First-principles data

m-HfO2, nitrogen–zirconium complex (N_i–Zr_Hf), charge 0, spin 1/2, about C1 symmetry, nucleus: O with 1 N at 1.38 Å, 2 Hf at 2.16 to 2.22 Å and 1 Zr at 2.32 Å, 1.38 Å from the atom with the most spin | DD-PBE0 on HSE06 geometries (remark: this charge is never the stable one) | isotropic hyperfine interaction with the oxygen-17 nucleus: -19.4 MHz | A_dip(¹⁷O) (A∥ = A_iso + 2A_dip): -37.0 MHz | ¹⁷O quadrupole coupling constant: -9.58 MHz | Voronoi atomic spin population ρ: 0.196 electrons
α-Al2O3, copper–magnesium complex (Cu_i–Mg_Al), charge +1, spin 1/2, about C1 symmetry, nucleus: O with 3 Al at 1.86 to 2.04 Å, 1 Cu at 1.95 Å and 1 Mg at 2.08 Å, 1.95 Å from the atom with the most spin | HSE06 | isotropic hyperfine interaction with the oxygen-17 nucleus: -31.9 MHz | A_dip(¹⁷O) (A∥ = A_iso + 2A_dip): -13.7 MHz | ¹⁷O quadrupole coupling constant: -1.80 MHz | nuclear quadrupole coupling asymmetry η: 0.79 | Voronoi atomic spin population ρ: 0.070 electrons | Ns↑ − Ns↓ in the atom's PAW sphere: 0.004 electrons
monoclinic O2Zr, scandium–aluminum complex (Sc_Zr–Al_Zr), charge -1, spin 1/2, about C1 symmetry, nucleus: O with 1 Al at 1.86 Å and 2 Zr at 2.04 to 2.16 Å, 2.66 Å from the atom with the most spin | PBEsol on HSE06 geometries (remark: this charge is never the stable one) | isotropic hyperfine interaction with the oxygen-17 nucleus: -6.30 MHz | A_dip(¹⁷O) (A∥ = A_iso + 2A_dip): -11.7 MHz | ¹⁷O quadrupole coupling constant: -0.84 MHz | Voronoi atomic spin population ρ: 0.074 electrons
HfO4Zr (Pc, no. 7), vacancy–yttrium complex (v_O–Y_Zr), polar orthorhombic phase, Hf and Zr in alternate (001) planes, charge +2, spin 1/2, on the O site with 1 Hf and 2 Zr at a mean 2.11 Å, about C1 symmetry, nucleus: O with 2 Hf at 2.11 to 2.14 Å, 1 O at 2.30 Å and 1 Y at 2.35 Å, with the most spin | HSE06 | isotropic hyperfine interaction with the oxygen-17 nucleus: -57.3 MHz | A_dip(¹⁷O) (A∥ = A_iso + 2A_dip): -89.6 MHz | ¹⁷O quadrupole coupling constant: -9.32 MHz | nuclear quadrupole coupling asymmetry η: 0.15 | Voronoi atomic spin population ρ: 0.568 electrons | Ns↑ − Ns↓ in the atom's PAW sphere: 0.011 electrons
wurtzite OZn, sulfur–silver complex (S_O–Ag_Zn), charge 0, spin 1/2, about C3v symmetry, nucleus: O with 4 Zn at 2.01 to 2.02 Å, 2.67 Å from the atom with the most spin | r2SCAN on HSE06 geometries (remark: in a test radical the isotropic part was over 25% off the all-electron value) | isotropic hyperfine interaction with the oxygen-17 nucleus: -25.3 MHz | A_dip(¹⁷O) (A∥ = A_iso + 2A_dip): -4.77 MHz
rutile (O2Ti), iridium atom occupying a titanium lattice site (Ir_Ti), charge +1, spin 1, about D2h symmetry, nucleus: O with 1 Ir at 1.91 Å and 2 Ti at 2.04 to 2.05 Å, 1.91 Å from the atom with the most spin, mean of 2 alike | r2SCAN on HSE06 geometries (remark: in a test radical the isotropic part was over 25% off the all-electron value) | isotropic hyperfine interaction with the oxygen-17 nucleus: -10.2 MHz | A_dip(¹⁷O) (A∥ = A_iso + 2A_dip): -7.34 MHz
alpha-quartz O2Si, zirconium–germanium complex (Zr_Si–Ge_Si), charge -1, spin 1/2, about C1 symmetry, nucleus: O with 1 Si at 1.59 Å and 1 Ge at 1.81 Å, 1.81 Å from the atom with the most spin | DD-PBE0 on HSE06 geometries (remark: a lower, rearranged state exists) | isotropic hyperfine interaction with the oxygen-17 nucleus: -50.2 MHz | A_dip(¹⁷O) (A∥ = A_iso + 2A_dip): -6.95 MHz | ¹⁷O quadrupole coupling constant: -5.42 MHz | Voronoi atomic spin population ρ: 0.043 electrons
MgO (Fm-3m), N on O's site next to interstitial H, charge +1, spin 1/2, about Cs symmetry, nucleus: O with 6 Mg at 2.05 to 2.12 Å, 2.99 Å from the atom with the most spin, mean of 2 alike | DD-PBE0 on HSE06 geometries | isotropic hyperfine interaction with the oxygen-17 nucleus: -0.36 MHz | A_dip(¹⁷O) (A∥ = A_iso + 2A_dip): -1.78 MHz | ¹⁷O quadrupole coupling constant: -0.26 MHz | Voronoi atomic spin population ρ: 0.008 electrons
rutile O2Sn, zinc–nitrogen complex (Zn_Sn–N_O), charge -2, spin 1/2, about C2v symmetry, nucleus: O with 2 Sn at 1.98 to 2.00 Å and 1 Zn at 2.14 Å, 2.95 Å from the atom with the most spin, mean of 4 alike | DD-PBE0 on HSE06 geometries | isotropic hyperfine interaction with the oxygen-17 nucleus: -0.84 MHz | A_dip(¹⁷O) (A∥ = A_iso + 2A_dip): -1.31 MHz | Voronoi atomic spin population ρ: 0.005 electrons